Relaxed structures from a DFT study of these cases:
- a Ga dangling bond (backed by three N) with added O near the interface of Al2O3 on Al0.25Ga0.75N(0001)
- a Ga dangling bond (backed by three N) near the interface of Al2O3 on Al0.25Ga0.75N(0001)

They can include metastable forms and reference structures, such as a clean host or a free molecule. Learned potentials proposed many of the starting structures, and made any amorphous part.

A periodic cell (Al71Ga56H3N75O80, net moment 1 μB), relaxed in r2SCAN:
285
Lattice="11.4785 0 0 -0.4415 11.47 0 -0.3357 -0.4538 23.5157" pbc="T T T"
N 3.487 0.89 0.014
N 5.574 3.182 0.04
N 2.525 4.002 0.119
N 10.947 4.797 0.11
N 7.842 5.499 0.069
N 0.796 10.096 0.061
N 0.351 1.686 0.198
N 8.72 2.402 0.153
N 4.707 6.295 0.204
N 6.918 8.599 0.187
N 6.532 0.17 0.317
N 1.732 7.086 0.277
N 10.038 7.848 0.328
N 3.946 9.335 0.255
N 9.108 10.926 0.33
Al 5.17 1.462 0.727
Ga 2.176 2.182 0.723
Ga 10.472 3.011 0.75
Ga 7.347 3.724 0.689
Ga 4.317 4.47 0.766
Ga 1.216 5.258 0.802
Ga 9.57 6.004 0.81
Ga 6.536 6.769 0.78
Al 3.483 7.579 0.844
Ga 2.561 10.628 0.759
Ga 10.951 11.343 0.807
Al 8.279 0.724 0.883
Ga 0.351 8.358 0.852
Ga 8.664 9.096 0.901
Al 5.662 9.842 0.862
N 5.164 1.399 2.673
N 2.145 2.174 2.699
N 10.508 2.974 2.704
N 7.391 3.732 2.688
N 4.308 4.497 2.725
N 6.517 6.807 2.736
N 3.391 7.567 2.732
N 5.656 9.9 2.749
N 2.546 10.675 2.721
N 8.234 0.689 2.762
N 1.233 5.31 2.756
N 9.607 6.019 2.765
N 0.389 8.313 2.793
N 8.72 9.098 2.818
N 10.941 11.377 2.752
Al 6.496 0.192 3.343
Al 3.436 0.938 3.336
Ga 5.63 3.2 3.318
Ga 2.54 3.981 3.341
Ga 4.746 6.29 3.35
Ga 3.864 9.371 3.347
Ga 0.357 1.704 3.355
Ga 8.728 2.482 3.356
Ga 10.944 4.75 3.379
Ga 7.826 5.509 3.356
Al 1.677 7.05 3.374
Ga 10.064 7.813 3.383
Ga 6.947 8.587 3.407
Ga 0.803 10.121 3.397
Ga 9.157 10.899 3.397
N 6.516 0.19 5.247
N 3.399 0.904 5.254
N 0.304 1.728 5.315
N 8.775 2.485 5.317
N 5.636 3.224 5.276
N 2.536 3.983 5.294
N 10.922 4.707 5.34
N 7.806 5.555 5.309
N 4.791 6.324 5.307
N 1.661 7.041 5.272
N 10.033 7.846 5.335
N 3.838 9.396 5.299
N 0.824 10.133 5.343
N 6.989 8.573 5.359
N 9.166 10.849 5.354
Ga 8.279 0.693 5.933
Ga 5.168 1.441 5.904
Ga 2.09 2.199 5.943
Ga 7.405 3.745 5.914
Ga 4.312 4.516 5.886
Ga 1.216 5.261 5.949
Ga 9.604 6.03 5.915
Al 6.526 6.817 5.905
Ga 3.425 7.59 5.915
Ga 0.347 8.333 5.938
Al 8.736 9.094 5.937
Ga 5.631 9.878 5.916
Al 2.55 10.64 5.926
Ga 11.388 -0.077 5.964
Al 10.495 2.962 5.954
N 4.259 4.511 7.827
N 6.531 6.826 7.791
N 8.765 9.111 7.839
N 2.573 10.616 7.826
N -0.059 -0.051 7.923
N 8.275 0.727 7.907
N 5.152 1.463 7.856
N 2.048 2.235 7.921
N 10.483 2.903 7.869
N 7.424 3.721 7.864
N 1.244 5.232 7.924
N 9.621 6.014 7.854
N 3.433 7.635 7.867
N 0.355 8.321 7.886
N 5.591 9.889 7.866
Ga 5.617 3.256 8.439
Ga 4.757 6.312 8.409
Ga 6.97 8.632 8.439
Ga 6.491 0.21 8.51
Ga 3.386 0.932 8.51
Al 0.322 1.689 8.546
Al 8.725 2.477 8.484
Al 2.563 3.977 8.474
Ga 10.903 4.717 8.511
Ga 7.841 5.545 8.453
Ga 1.683 7.056 8.509
Ga 10.072 7.788 8.505
Al 3.863 9.388 8.475
Ga 0.818 10.097 8.546
Ga 9.178 10.915 8.495
N 4.77 6.293 10.33
N 8.713 2.574 10.36
N 5.581 3.306 10.377
N 2.64 3.985 10.383
N 7.82 5.604 10.396
N 10.112 7.696 10.45
N 6.961 8.715 10.375
N 3.889 9.416 10.372
N 9.43 10.678 10.425
N 6.378 0.226 10.468
N 3.336 0.904 10.482
N 0.288 1.667 10.494
N 10.882 4.665 10.479
N 1.71 7.02 10.482
N 0.926 10.018 10.505
Ga 7.361 3.834 10.925
Ga 1.226 5.199 10.893
Ga 5.057 1.561 11.041
Al 4.354 4.586 10.986
Ga 6.498 6.89 10.95
Ga 3.502 7.607 10.977
Ga 8.781 8.992 11.011
Al 5.622 9.912 10.993
Ga 2.059 2.246 11.067
Al 10.427 2.899 11.062
Al 2.597 10.6 11.12
Ga 0.056 -0.187 11.225
Ga 9.564 5.974 11.181
Ga 0.369 8.25 11.15
Ga 7.883 1.066 11.354
O 9.372 0.031 11.6
O 4.689 4.785 12.746
O 1.164 4.997 12.724
O 6.625 7.316 12.725
O 5.397 9.881 12.735
O 7.308 3.558 12.775
O 3.887 7.495 12.783
O 9.107 8.899 12.823
O 4.708 2.073 12.855
O 10.384 2.998 12.879
O 2.648 10.796 12.919
O 1.854 2.437 12.984
O 9.03 6.069 13.018
O -0.154 10.674 12.996
O 0.257 7.868 13.057
Al 5.667 3.436 13.633
Al 8.185 7.605 13.567
Al 8.712 2.884 13.737
Al 0.493 3.574 13.674
Al 5.36 8.265 13.698
Al 3.974 6.05 13.809
Al 0.837 6.367 13.796
Al 4.216 10.691 13.813
Al 10.607 9.183 13.938
Al 3.296 2.194 13.998
Al 1.172 11.159 14.214
O 8.649 1.229 14.462
O -0.354 5.33 14.608
O 2.403 6.18 14.669
O 5.514 0.4 14.794
Al 9.344 5.674 14.817
O 6.989 8.533 14.753
O 4.149 3.56 14.859
O 5.118 6.756 14.917
O 4.278 9.283 14.867
O 3.056 0.742 15.03
O 0.419 0.803 15.018
O 9.615 7.572 14.999
O 6.706 2.899 15.059
O 9.04 3.919 15.085
O 0.787 9.656 15.148
O 9.493 10.184 15.09
Al 10.143 0.453 15.169
Al 7.035 1.066 15.382
O 0.876 3.348 15.402
O 7.532 5.831 15.534
Al 8.028 9.532 15.828
Al 6.524 7.221 16.018
Al 7.498 4.117 16.192
Al 4.49 0.762 16.345
Al -0.103 4.725 16.341
Al 2.353 6.354 16.439
O 7.272 11.006 16.364
Al 0.534 1.909 16.522
Al 4.343 3.87 16.6
Al 4.039 9.024 16.556
O 10.25 1.318 16.687
O 9.754 5.677 16.829
O 2.524 8.099 16.75
Al 1.002 9.119 16.793
O 0.739 6.133 16.895
Al 9.661 7.462 16.912
O 6.149 1.33 17
O 8.001 8.168 16.981
O 3.82 2.276 17.154
O 5.931 4.414 17.233
O 5.319 7.938 17.224
O 3.268 5.121 17.307
O 10.816 8.772 17.305
O 3.943 10.66 17.285
O -0.212 3.393 17.548
O 8.477 3.695 17.685
Al 7.159 0.278 17.895
Al 9.602 2.371 17.931
O 1.473 1.295 17.957
O 1.575 9.807 18.381
O 8.485 1.083 18.626
Al 9.081 5.237 18.563
Al 3.304 2.247 18.841
O 9.728 7.113 18.869
Al 5.067 7.579 18.947
Al 10.268 9.195 18.98
Al 1.507 -0.079 19.091
Al 5.896 4.548 19.057
O 5.893 10.706 19.066
O 2.107 3.579 19.214
Al 2.921 5.22 19.249
O 8.672 10.01 19.211
Al 4.073 10.571 19.203
O -0.643 10.911 19.182
Al 0.274 3.343 19.327
O 4.649 5.916 19.314
O 3.744 8.729 19.265
O 1.687 6.561 19.368
O 3.389 0.532 19.463
O 10.546 2.045 19.464
O 4.803 3.191 19.541
O 10.647 4.833 19.501
Al 1.945 8.366 19.535
Al 9.833 0.378 19.56
O 7.528 5.13 19.58
Al -0.18 6.569 19.696
Al 7.094 9.609 19.722
O 6.493 8.011 19.809
O 0.117 8.426 19.96
O 1.573 -0.338 21.018
O 6.707 1.986 21.225
O 0.537 3.506 21.216
O 3.036 5.035 21.176
O 3.978 10.535 21.185
O 9.282 0.525 21.288
O 3.401 2.203 21.423
Al 5.226 2.852 21.433
O 5.789 4.678 21.429
O 2.045 8.593 21.352
Al 3.174 0.377 21.547
O 8.925 3.763 21.471
Al 7.585 5.049 21.517
O 10.813 6.283 21.46
O 7.216 9.684 21.495
O 8.013 6.845 21.608
O 4.815 7.559 21.599
O 10.009 9.196 21.62
Al 0.465 9.522 21.626
Al 10.587 4.458 21.705
Al 8.326 2.035 21.771
Al 2.229 3.55 21.752
Al 6.618 7.994 21.755
Al 4.461 5.812 21.851
Al 3.668 8.927 21.904
Al 9.625 7.458 22.015
Al 8.734 10.394 22.026
H 0.01 1.209 22.691
H 6.226 -0.302 22.807
H 1.36 6.655 22.771

A periodic cell (Al71Ga56H3N75O80, charge -1), relaxed in r2SCAN:
285
Lattice="11.4785 0 0 -0.4415 11.47 0 -0.3357 -0.4538 23.5157" pbc="T T T"
N 3.493 0.884 0.018
N 5.577 3.174 0.042
N 8.722 2.392 0.139
N 2.526 3.998 0.118
N 10.946 4.792 0.105
N 7.842 5.492 0.065
N 0.798 10.089 0.058
N 0.355 1.68 0.191
N 4.707 6.287 0.2
N 6.919 8.589 0.18
N 6.533 0.161 0.31
N 1.732 7.08 0.272
N 10.039 7.839 0.316
N 3.944 9.324 0.254
N 9.112 10.918 0.319
Al 5.174 1.458 0.726
Ga 2.181 2.178 0.718
Ga 10.471 3.004 0.739
Ga 7.348 3.716 0.677
Ga 4.32 4.461 0.761
Ga 1.216 5.252 0.796
Ga 9.568 5.997 0.801
Ga 6.536 6.759 0.774
Al 3.483 7.57 0.842
Ga 0.35 8.352 0.845
Ga 2.562 10.622 0.755
Ga 10.953 11.338 0.798
Al 8.282 0.716 0.87
Ga 8.665 9.088 0.89
Al 5.662 9.834 0.853
N 5.167 1.395 2.67
N 2.149 2.172 2.695
N 10.511 2.973 2.695
N 7.394 3.729 2.681
N 4.309 4.494 2.722
N 6.517 6.804 2.731
N 3.392 7.564 2.729
N 5.656 9.897 2.741
N 2.547 10.673 2.718
N 10.943 11.375 2.742
N 8.235 0.686 2.75
N 1.234 5.309 2.75
N 9.608 6.019 2.756
N 0.388 8.312 2.787
N 8.72 9.095 2.808
Al 6.499 0.188 3.338
Al 3.439 0.936 3.334
Ga 0.361 1.702 3.348
Ga 8.73 2.478 3.346
Ga 5.633 3.197 3.313
Ga 2.542 3.98 3.338
Ga 7.827 5.507 3.349
Ga 4.746 6.288 3.348
Ga 3.864 9.37 3.345
Ga 10.945 4.751 3.371
Al 1.677 7.05 3.37
Ga 10.064 7.812 3.378
Ga 6.947 8.585 3.401
Ga 0.803 10.121 3.393
Ga 9.158 10.896 3.388
N 6.518 0.189 5.237
N 3.403 0.906 5.251
N 0.31 1.731 5.304
N 8.781 2.486 5.304
N 5.638 3.222 5.269
N 2.539 3.986 5.29
N 10.924 4.717 5.329
N 7.808 5.558 5.3
N 4.79 6.326 5.304
N 1.661 7.048 5.267
N 10.031 7.852 5.328
N 3.837 9.399 5.297
N 0.823 10.139 5.34
N 9.167 10.851 5.34
N 6.985 8.576 5.351
Ga 8.281 0.693 5.929
Ga 5.174 1.439 5.905
Ga 2.094 2.201 5.944
Al 10.503 2.97 5.939
Ga 7.409 3.746 5.904
Ga 4.316 4.516 5.887
Ga 1.219 5.267 5.946
Ga 9.603 6.037 5.916
Al 6.526 6.819 5.903
Ga 3.425 7.593 5.915
Ga 0.344 8.34 5.938
Al 8.731 9.1 5.931
Ga 5.63 9.882 5.92
Al 2.548 10.644 5.928
Ga 11.384 -0.071 5.963
N 10.503 2.924 7.841
N 7.431 3.723 7.845
N 4.267 4.511 7.824
N 6.531 6.828 7.786
N 8.751 9.12 7.824
N 2.565 10.624 7.828
N -0.063 -0.035 7.919
N 8.284 0.73 7.886
N 5.161 1.459 7.854
N 2.056 2.241 7.918
N 1.252 5.245 7.915
N 9.619 6.031 7.854
N 3.43 7.644 7.864
N 0.347 8.336 7.884
N 5.583 9.897 7.868
Ga 5.631 3.253 8.443
Ga 4.757 6.317 8.408
Ga 6.962 8.635 8.444
Ga 6.504 0.214 8.523
Ga 3.396 0.94 8.522
Al 0.326 1.707 8.546
Al 8.748 2.488 8.451
Al 2.568 3.986 8.474
Ga 10.909 4.736 8.504
Ga 7.837 5.539 8.458
Ga 1.677 7.071 8.509
Ga 10.056 7.814 8.508
Al 3.854 9.397 8.481
Ga 0.805 10.116 8.549
Ga 9.189 10.906 8.516
N 8.78 2.545 10.309
N 4.765 6.301 10.322
N 5.601 3.292 10.37
N 2.645 3.999 10.376
N 7.812 5.566 10.392
N 10.061 7.79 10.45
N 6.938 8.715 10.374
N 3.855 9.435 10.378
N 6.47 0.228 10.494
N 3.37 0.912 10.489
N 0.299 1.7 10.486
N 10.887 4.723 10.465
N 1.691 7.055 10.479
N 0.847 10.075 10.511
N 9.2 10.912 10.463
Ga 1.236 5.223 10.896
Ga 7.403 3.754 10.953
Al 4.373 4.581 10.971
Ga 6.505 6.876 10.951
Ga 3.495 7.612 10.985
Ga 8.741 9.133 11.014
Al 5.604 9.923 11
Ga 8.294 0.766 11.052
Ga 5.127 1.543 11.057
Ga 2.077 2.25 11.072
Al 10.456 2.955 11.069
Ga 9.543 6.026 11.148
Al 2.552 10.625 11.129
Ga -0.078 -0.152 11.213
Ga 0.337 8.284 11.153
O 4.693 4.779 12.72
O 1.202 5.025 12.726
O 6.604 7.323 12.719
O 5.351 9.868 12.737
O 8.486 1.092 12.772
O 7.296 3.531 12.777
O 3.856 7.459 12.788
O 9.058 8.971 12.833
O 4.723 2.053 12.866
O 10.471 3.033 12.861
O 2.611 10.807 12.929
O 1.873 2.445 12.982
O 9.032 6.134 12.965
O -0.225 10.719 12.995
O 0.231 7.898 13.054
Al 5.688 3.437 13.604
Al 8.165 7.635 13.558
Al 8.737 2.612 13.669
Al 0.514 3.588 13.676
Al 5.321 8.241 13.7
Al 3.944 5.997 13.817
Al 0.823 6.392 13.788
Al 4.192 10.691 13.827
Al 3.307 2.211 14
Al 10.557 9.213 13.952
Al 1.567 -0.272 14.206
O -0.357 5.334 14.593
Al 9.318 5.629 14.717
O 2.374 6.202 14.685
O 5.493 0.378 14.839
O 4.08 3.637 14.824
O 6.957 8.514 14.757
O 8.983 3.895 14.928
O 5.091 6.729 14.913
O 4.237 9.266 14.865
O 3.03 0.76 15.037
O 9.606 7.569 14.974
O 0.389 0.827 15.056
O 8.705 1.4 15.129
O 6.573 2.889 15.092
O 0.758 9.69 15.147
O 9.45 10.173 15.155
Al 10.148 0.418 15.406
O 0.887 3.351 15.415
Al 6.992 1.083 15.477
O 7.528 5.813 15.478
Al 7.97 9.499 15.862
Al 6.508 7.175 16.003
Al 7.526 4.079 16.102
Al -0.123 4.712 16.325
Al 4.469 0.749 16.361
Al 2.327 6.345 16.452
O 7.15 10.893 16.457
Al 0.594 1.901 16.571
Al 4.358 3.887 16.564
Al 4.026 9.011 16.557
O 9.737 5.639 16.799
O 2.498 8.095 16.761
Al 0.991 9.132 16.786
O 0.719 6.103 16.925
Al 9.655 7.428 16.876
O 10.469 1.081 16.997
O 7.984 8.101 16.977
O 6.102 1.31 17.074
O 3.808 2.296 17.116
O 5.94 4.437 17.209
O 5.301 7.917 17.216
O 3.271 5.125 17.307
O 10.812 8.751 17.293
O 3.92 10.643 17.302
O -0.227 3.363 17.533
O 8.491 3.649 17.623
Al 7.126 0.253 17.942
Al 9.607 2.321 17.921
O 1.558 1.329 18.039
O 1.567 9.807 18.386
Al 9.075 5.195 18.522
O 8.46 1.075 18.643
Al 3.246 2.224 18.791
O 9.73 7.087 18.845
Al 5.064 7.563 18.937
Al 5.892 4.529 19.017
Al 10.273 9.175 18.965
Al 1.519 -0.093 19.133
O 5.881 10.679 19.117
O 2.092 3.588 19.214
Al 2.928 5.207 19.24
O 8.679 9.99 19.187
Al 4.072 10.553 19.217
O -0.626 10.885 19.236
Al 0.261 3.334 19.328
O 4.654 5.903 19.32
O 3.739 8.711 19.274
O 1.692 6.547 19.366
Al 9.842 0.369 19.535
O 3.417 0.523 19.492
O 10.523 2.055 19.503
O 4.781 3.188 19.523
O 10.64 4.814 19.485
Al 1.941 8.348 19.526
O 7.531 5.085 19.559
Al -0.184 6.546 19.668
Al 7.107 9.577 19.71
O 6.492 7.985 19.803
O 0.115 8.402 19.949
O 1.59 -0.347 21.038
O 6.702 1.979 21.218
O 0.537 3.501 21.221
O 3.037 5.029 21.178
O 3.981 10.515 21.205
O 9.277 0.504 21.273
O 2.038 8.577 21.349
O 3.404 2.201 21.438
Al 5.217 2.848 21.396
O 5.791 4.665 21.433
O 10.812 6.267 21.444
Al 3.193 0.373 21.548
O 8.924 3.752 21.47
Al 7.584 5.03 21.495
O 7.235 9.653 21.485
O 8.014 6.825 21.596
O 4.817 7.548 21.602
O 10.017 9.179 21.618
Al 0.464 9.51 21.619
Al 8.328 2.019 21.749
Al 2.23 3.546 21.747
Al 10.584 4.447 21.697
Al 6.619 7.976 21.747
Al 4.465 5.801 21.843
Al 3.662 8.908 21.902
Al 9.627 7.44 22.001
Al 8.742 10.38 22.014
H 0.016 1.205 22.684
H 6.22 -0.309 22.799
H 1.362 6.649 22.767

A periodic cell (Al71Ga56H3N75O80, charge -1), relaxed in r2SCAN:
285
Lattice="11.4785 0 0 -0.4415 11.47 0 -0.3357 -0.4538 23.5157" pbc="T T T"
N 3.491 0.882 0.013
N 5.579 3.173 0.038
N 8.723 2.391 0.141
N 2.528 3.994 0.116
N 10.951 4.791 0.095
N 7.847 5.491 0.06
N 0.802 10.09 0.054
N 0.357 1.678 0.188
N 4.712 6.287 0.193
N 6.923 8.588 0.179
N 3.948 9.326 0.248
N 6.535 0.159 0.308
N 1.737 7.079 0.267
N 10.045 7.84 0.31
N 9.114 10.916 0.32
Al 5.173 1.454 0.722
Ga 2.182 2.175 0.72
Ga 10.475 3.004 0.735
Ga 7.349 3.715 0.679
Ga 4.322 4.462 0.757
Ga 1.219 5.251 0.793
Ga 9.575 5.996 0.795
Ga 6.539 6.757 0.772
Al 3.488 7.57 0.837
Ga 0.356 8.35 0.842
Ga 2.565 10.621 0.756
Ga 10.956 11.335 0.798
Al 8.283 0.713 0.872
Ga 8.67 9.084 0.891
Al 5.665 9.831 0.854
N 5.167 1.387 2.665
N 2.153 2.165 2.693
N 10.514 2.967 2.689
N 7.394 3.723 2.679
N 4.31 4.489 2.717
N 1.238 5.303 2.745
N 9.612 6.012 2.747
N 6.518 6.798 2.726
N 3.394 7.559 2.726
N 5.657 9.89 2.739
N 2.55 10.666 2.718
N 10.947 11.367 2.74
N 8.236 0.678 2.75
N 0.392 8.304 2.784
N 8.722 9.085 2.807
Al 6.498 0.18 3.335
Al 3.441 0.929 3.338
Ga 0.364 1.694 3.344
Ga 8.733 2.472 3.342
Ga 5.63 3.189 3.309
Ga 2.543 3.974 3.339
Ga 7.831 5.504 3.343
Ga 4.748 6.281 3.347
Ga 3.867 9.362 3.349
Ga 10.948 4.746 3.367
Al 1.68 7.043 3.371
Ga 10.068 7.802 3.377
Ga 6.947 8.578 3.401
Ga 0.807 10.112 3.394
Ga 9.162 10.887 3.385
N 6.516 0.176 5.234
N 3.405 0.893 5.256
N 0.316 1.717 5.295
N 8.782 2.475 5.298
N 5.631 3.207 5.263
N 2.537 3.974 5.289
N 10.927 4.706 5.319
N 7.811 5.553 5.29
N 4.791 6.313 5.303
N 1.663 7.035 5.267
N 10.035 7.833 5.325
N 3.84 9.388 5.301
N 0.827 10.125 5.339
N 9.172 10.833 5.335
N 6.983 8.564 5.351
Ga 8.282 0.675 5.913
Ga 5.176 1.425 5.91
Al 10.512 2.959 5.927
Ga 7.402 3.741 5.882
Ga 4.312 4.504 5.886
Ga 9.607 6.018 5.92
Al 6.527 6.806 5.903
Ga 3.425 7.581 5.918
Ga 0.346 8.326 5.94
Al 8.733 9.079 5.923
Ga 5.631 9.872 5.928
Al 2.55 10.631 5.936
Ga 11.39 -0.081 5.958
Ga 2.095 2.189 5.95
Ga 1.216 5.254 5.953
N 10.513 2.904 7.817
N 7.416 3.718 7.813
N 4.264 4.495 7.824
N 6.53 6.809 7.786
N 8.752 9.084 7.813
N 2.568 10.608 7.836
N -0.057 -0.049 7.91
N 8.288 0.704 7.867
N 5.169 1.437 7.867
N 2.057 2.225 7.926
N 1.248 5.227 7.919
N 9.622 5.999 7.858
N 3.431 7.63 7.867
N 0.347 8.32 7.885
N 5.587 9.886 7.883
Al 8.747 2.484 8.382
Ga 5.629 3.239 8.434
Ga 4.755 6.301 8.41
Ga 6.963 8.612 8.443
Ga 6.522 0.201 8.535
Ga 3.396 0.924 8.529
Al 2.565 3.973 8.482
Ga 10.905 4.695 8.54
Ga 7.838 5.519 8.46
Ga 1.676 7.051 8.513
Ga 10.06 7.78 8.508
Al 3.854 9.379 8.493
Ga 9.2 10.87 8.48
Al 0.319 1.692 8.559
Ga 0.802 10.101 8.557
N 8.747 2.551 10.203
N 4.764 6.284 10.323
N 5.596 3.272 10.365
N 2.648 3.987 10.385
N 7.81 5.538 10.403
N 6.935 8.684 10.373
N 3.861 9.418 10.394
N 9.207 10.847 10.415
N 3.38 0.895 10.501
N 0.306 1.662 10.498
N 10.883 4.645 10.492
N 1.69 7.035 10.477
N 10.066 7.742 10.452
N 0.841 10.061 10.518
N 6.517 0.222 10.555
Ga 7.407 3.714 10.905
Ga 1.215 5.197 10.909
Ga 8.379 0.767 10.96
Al 4.38 4.566 10.974
Ga 6.504 6.848 10.956
Ga 3.489 7.583 11.003
Ga 8.746 9.083 10.992
Al 5.615 9.895 11.011
Ga 5.13 1.532 11.063
Ga 2.07 2.24 11.068
Ga 0.339 8.268 11.141
Al 2.546 10.607 11.133
Ga -0.107 -0.16 11.234
Al 10.38 2.771 11.209
Ga 9.564 5.96 11.158
O 9.412 1.379 12.349
O 7.371 3.306 12.736
O 4.799 4.764 12.712
O 6.607 7.301 12.725
O 5.356 9.837 12.747
O 1.346 5.109 12.753
O 3.856 7.392 12.807
O 9.048 8.955 12.82
O 4.747 2.05 12.884
O 10.582 3.337 12.92
O 2.615 10.794 12.937
O 1.908 2.49 12.982
O 9.033 6.103 12.981
O -0.22 10.69 13.002
O 0.244 7.916 13.055
Al 8.932 2.675 13.594
Al 5.751 3.412 13.579
Al 8.167 7.613 13.56
Al 0.636 3.696 13.695
Al 5.312 8.197 13.706
Al 0.889 6.452 13.809
Al 4.193 10.662 13.828
Al 3.962 5.916 13.856
Al 10.554 9.194 13.935
Al 3.326 2.237 14.007
Al 1.137 11.188 14.2
O -0.294 5.405 14.629
O 8.608 1.263 14.735
Al 9.362 5.621 14.727
O 2.403 6.228 14.75
O 5.502 0.362 14.826
O 4.051 3.718 14.809
O 6.96 8.511 14.759
O 5.114 6.701 14.925
O 4.233 9.242 14.87
O 0.395 0.839 15.011
O 3.046 0.782 15.034
O 9.002 3.869 14.954
O 9.616 7.582 14.968
O 6.54 2.921 15.126
O 9.461 10.175 15.125
Al 10.127 0.438 15.248
O 0.794 9.7 15.164
O 0.932 3.389 15.432
Al 6.983 1.096 15.45
O 7.557 5.82 15.473
Al 7.985 9.509 15.847
Al 6.521 7.175 16.007
Al 7.525 4.102 16.11
Al 4.47 0.753 16.349
Al -0.089 4.739 16.348
O 7.206 10.939 16.433
Al 0.56 1.923 16.521
Al 2.335 6.355 16.505
Al 4.376 3.913 16.557
Al 4.03 9.009 16.564
O 10.334 1.225 16.799
O 9.753 5.649 16.791
O 2.503 8.104 16.801
Al 1.002 9.15 16.8
Al 9.664 7.439 16.867
O 0.736 6.105 17.014
O 7.997 8.12 16.975
O 6.117 1.311 17.057
O 3.833 2.313 17.101
O 5.95 4.473 17.22
O 5.312 7.92 17.221
O 3.29 5.131 17.337
O 10.82 8.758 17.289
O 3.928 10.649 17.292
O -0.222 3.381 17.537
O 8.483 3.673 17.632
Al 7.145 0.261 17.929
Al 9.606 2.355 17.925
O 1.526 1.322 17.974
O 1.577 9.823 18.395
Al 9.082 5.218 18.527
O 8.473 1.085 18.64
Al 3.269 2.243 18.774
O 9.734 7.087 18.84
Al 5.071 7.572 18.944
Al 5.9 4.545 19.03
Al 10.274 9.184 18.956
Al 1.513 -0.07 19.105
O 5.885 10.691 19.101
O 2.101 3.581 19.21
O 8.678 9.998 19.202
Al 4.068 10.568 19.207
O -0.635 10.905 19.178
Al 0.273 3.338 19.319
Al 2.939 5.206 19.256
O 4.663 5.915 19.345
O 3.75 8.724 19.276
O 1.714 6.554 19.4
Al 9.838 0.372 19.546
O 3.402 0.542 19.464
O 10.547 2.042 19.473
O 4.789 3.196 19.52
O 10.642 4.814 19.493
Al 1.949 8.359 19.527
O 7.54 5.102 19.567
Al -0.168 6.551 19.657
Al 7.102 9.592 19.718
O 6.5 7.996 19.806
O 0.118 8.412 19.938
O 1.574 -0.33 21.021
O 6.704 1.976 21.214
O 0.542 3.497 21.212
O 3.045 5.018 21.181
O 3.973 10.533 21.189
O 9.285 0.512 21.279
O 2.041 8.597 21.346
O 3.411 2.2 21.436
Al 5.222 2.848 21.402
O 5.799 4.665 21.429
O 10.821 6.274 21.437
Al 3.18 0.38 21.546
O 8.929 3.75 21.465
Al 7.592 5.035 21.499
O 7.23 9.666 21.491
O 8.02 6.832 21.597
O 4.82 7.557 21.601
O 10.021 9.189 21.612
Al 0.467 9.52 21.617
Al 2.233 3.539 21.749
Al 10.59 4.452 21.684
Al 6.624 7.982 21.75
Al 8.326 2.023 21.757
Al 4.472 5.805 21.835
Al 3.667 8.922 21.897
Al 9.636 7.446 21.996
Al 8.743 10.383 22.017
H 0.021 1.202 22.682
H 6.226 -0.311 22.798
H 1.365 6.647 22.761
